[DFT (LDA)] HfNF (F-43m) (remark: doubtful): reciprocal of the direction-averaged inverse hole effective mass = 1.087 m0
[DFT-r2SCAN] CrSi2 (P6_422), -1.2% uniaxial deformation along [0001]: reciprocal of the direction-averaged inverse hole effective mass = 1.140 m0, E_strained − E_unstrained = 2.205 meV atom⁻¹, uniaxial stress (tension positive) = -5.136 GPa [lab value: unstrained CrSi2 (C40, P6222): hole mass 3.2 m_e (density-of-states)]
[DFT-PBEsol] Zn2HgCdS4 (P3m1): reciprocal of the direction-averaged inverse hole effective mass = 0.276 m0
[PBE+D3(BJ)] SbTaCl8 (Cmmm): reciprocal of the direction-averaged inverse hole effective mass = 0.838 m0
[DFT-r2SCAN] antifluorite Li2O, 6 GPa (remark: doubtful): reciprocal of the direction-averaged inverse hole effective mass = 1.412 m0
[DFT-r2SCAN] ordered InSe0.5S0.5 (P-6m2): reciprocal of the direction-averaged inverse hole effective mass = 0.253 m0
[DFT-PBEsol] Ga2AlInS6 (Cm) (remark: doubtful): reciprocal of the direction-averaged inverse hole effective mass = 1.496 m0
[GFN1-xTB (tight binding)] ordered Sn0.2Si0.8C (P3m1): reciprocal of the direction-averaged inverse hole effective mass = 1.138 m0
[DFT-PBEsol] GeC2O6 (C2): reciprocal of the direction-averaged inverse hole effective mass = 2.012 m0
[DFT (LDA)] ordered PbS0.5Se0.5, 2D form (remark: doubtful): reciprocal of the direction-averaged inverse hole effective mass = 0.122 m0
[DFT-PBE] Hf3ZrO8 (Pmm2), -1.2% biaxial strain in the (100) plane (remark: doubtful): reciprocal of the direction-averaged inverse hole effective mass = 1.221 m0
[PBE+D3] SnZn2GeN4 (Pc), (010) biaxial strain, ε = -1.5%: reciprocal of the direction-averaged inverse hole effective mass = 0.331 m0
[DFT-PBEsol] MgTi2P2O10 (P21/c), +1.5% shear strain between [010] and [100]: reciprocal of the direction-averaged inverse hole effective mass = 2.721 m0, E_strained − E_unstrained = 0.591 meV atom⁻¹, shearing stress (τ) = 1.088 GPa
[DFT (LDA)] GaCuI4 (I-4), under biaxial strain of +2.25% in the (001) plane, other dimensions fixed: reciprocal of the direction-averaged inverse hole effective mass = 0.773 m0
[DFT-PBEsol] Ge3SSeTe (I4mm) (remark: doubtful: the gap is so narrow that the bands may be inverted): reciprocal of the direction-averaged inverse hole effective mass = 0.121 m0
[DFT-PBE] ordered Ga0.8Al0.2As (R3m), at the lattice parameters of Ga4AlP5: reciprocal of the direction-averaged inverse hole effective mass = 0.156 m0